## α-cristobalite SiO2(101) with 4.9 single silanols per nm², band of the bend of OH bonded to Hf and Si (mixed with the Si-O stretch of OH bonded to Si; one mode per cell) at the reacting site after the step O-Hf(OMe)3* → O-HfH(OMe)2* + H2C=O (earlier: Hf(OMe)4 monomer binds at O-H and loses OMe as MeOH), 1.6 nm² cell
r2SCAN+rVV10 results
remark: not checked against measurements; the product may have lower forms
infrared intensity (per cell, field normal to the surface): 40 km/mol